Simulation summary

Sc2Cu2GeSn (space group P3m1, no. 156); DFT (LDA); electronic DOS in a window of about ±0.2 eV centered on the Fermi energy: 0.196 states/eV per atom
PdInAu2Sn2 (space group R3m); mBEEF; electronic DOS in a window of about ±0.2 eV centered on the Fermi energy: 0.382 states/eV per atom